Calculated properties

1. CoNi2Cu in R-3m, #166: r2SCAN total magnetic moment per atom 0.80 Bohr magnetons per atom
2. Cu8GaAl2 in P-1, Au substituting for Cu (site 3 of 4), 1 in 24: vdW-DF-C09 density of states within about 0.4 eV of the Fermi energy 0.260 states/eV per atom
3. Ba3SrNb2O9 in P-3m1, #164, Nb-site Cr, 1 in 4: B3PW91 calculated largest energy gap near the Fermi level 2.542 eV, calculated ε(lowest unoccupied) − ε(highest occupied) 2.542 eV, total spin moment m_s of the cell 1 Bohr magnetons, maximum local spin moment 1.007 Bohr magnetons
4. Cu2CdSiS4 in Pmn21, Fe substituting for Si, 1 in 4: r2SCAN total spin moment m_s of the cell 4 Bohr magnetons, maximum local spin moment 3.488 Bohr magnetons
5. Cd4Se3Te in Cm: LDA (remark: doubtful: it includes the strain energy of another functional's geometry) ΔE_f -0.46 eV/atom
6. Pt2CuAl in P4/mmm, #123: TM density of states within about 0.4 eV of the Fermi energy 0.211 states/eV per atom
7. LiZrRhPb(1 1 0) slab in F-43m, #216, 13.7 Å film: HISS+SOC calculated band gap 0.29 eV
8. In3N2P in P1, #1, N-site O (site 3 of 4), 1 in 8: r2SCAN+D3(BJ)-ATM substitution energy E_sub -2.35 eV
9. Ba3Cr2S6 in R-3c, #167, S-site Sb, 1 in 24: r2SCAN+rVV10 (remark: not the ground state) substitution energy E_sub 3.31 eV
10. Ba2SrMg(1 1 0) slab in P4/mmm, #123, 12.2 Å film: r2SCAN E_surf 0.38 J/m²
11. Ga4Al3In3P4Sb6 in Cm, #8: r2SCAN hole eff. mass (directional harmonic avg.) 0.163 m_0, E_mix (ref. Ga2Al3P2Sb3 and Ga2In3P2Sb3, both R3m) -0.589 meV/atom
12. hcp Ni in P63/mmc, Ir substituting for Ni, 1 in 36: mBEEF (remark: doubtful) total spin moment m_s of the cell 25.42 Bohr magnetons
13. NiO in Fm-3m: WC (remark: not the ground state; doubtful: the moment doesn't fit the electron count, so bands are partly filled on this k-mesh) maximum local spin moment 1.343 Bohr magnetons; vs experimental value: ordered moment 1.81 μB (for Ni, neutron diffraction)
14. V2HfMoO8(1 0 0) slab in Cmm2, #35, 9.8 Å film: HSE06 total magnetic moment per atom 0.17 Bohr magnetons per atom
15. Y4InSe3 in I4/mmm, (100) surface, 8.7 Å film: r2SCAN (remark: doubtful) density of states within about 0.2 eV of the Fermi energy 0.328 states/eV per atom
16. Fe3Si in Fm-3m: vdW-DF2 density of states within about 0.4 eV of the Fermi energy 0.983 states/eV per atom, spin polarisation of the electronic states near the Fermi level 9.06 %, maximum local spin moment 2.475 Bohr magnetons; vs experimental value: ordered moment 2.2 μB (D0_3 (AlFe3 type), for Fe, 0 K, C site)